Simulation summary

## clean (110) surface of tungsten, MoCl5 adsorbed on a full inhibitor layer of 1-hexene (bound by BuCHCH2 → C6H11* + ½ H2; 3.4 per nm²), 1.48 nm² cell
transition-state theory on optB88-vdW//r2SCAN+rVV10 results
remark: not checked against measurements; it binds more strongly between the inhibitors; the adsorbed precursor is ionized, so this holds only at about one per cell; with estimated vibrations
E<sub>a</sub>(molecular desorption, 400 °C) in the Arrhenius rate law: 1.99 eV
log10 of the molecular desorption rate constant in s⁻¹ at 250 °C: -2.3
log10 of the molecular desorption rate constant in s⁻¹ at 400 °C: 2.0
log10 of the molecular desorption rate constant in s⁻¹ at 550 °C: 4.7